{"compound": "Ta2MoWS8", "system": "two-dimensional crystal", "method": "PET-OMAD-S (machine-learned potential)", "mixing enthalpy ΔH_mix with respect to TaWS4 and TaMoS4 in the same 2D structure [meV/atom]": -0.933}